Computed values

formula, symmetry, system, theory, result
Ga2Co3Ge2, Immm, "(100)-oriented surface, 3.9 Å film", DFT-HSE06, workfunction 4.8 eV
SnNb2Hf, P21/m, "(100)-oriented surface, 4.2 Å film", r2SCAN+SOC, workfunction 4.0 eV
Cu8AgPt3, Pmmm, "Zn substitutional on Pt (next to 12 Cu), 1 in 12", DFT-PBEsol, DOS near EF (about ±0.4 eV) 0.390 states/eV per atom
Co9B2CSn3, P-3m1, -, PET-OMat-S (machine-learned potential), "Voigt–Reuss–Hill shear modulus 73.63 GPa; modulus of elasticity (Hill average) 196.1 GPa; maximum zone-centre phonon frequency ω_max of the modelled cell 695.0 1/cm; E_mix (ref. Co3BSn and Co3CSn, both Pm-3m) -8.358 meV per atom; Poisson's ratio (Voigt–Reuss–Hill average) 0.331; longitudinal sound velocity vl (polycrystalline) 5.738 km/s"